Simulation summary

| formula | symmetry | system | method | result |
|---|---|---|---|---|
| nitratine (NaNO3) | R-3c | wavelength: 193 | HSE06 with independent particles | electronic permittivity by independent particles on HSE06's bands 2.33; Abbe number on HSE06's bands 39.0 |
| cubic Pb7SnTe8 | Fm-3m | - | HSE06 with independent particles | electronic permittivity by independent particles on HSE06's bands 21.65; absorption coefficient at 193 nm on HSE06's bands 91.92 per μm |
| monoclinic Ca2V3O8 | C2/m | - | HSE06 with independent particles | electronic permittivity by independent particles on HSE06's bands 4.34; absorption coefficient at 193 nm on HSE06's bands 50.80 per μm |
| Ag3BiMg2O6 | R-3c | wavelength: 589 | HSE06 with independent particles | electronic permittivity by independent particles on HSE06's bands 4.68 |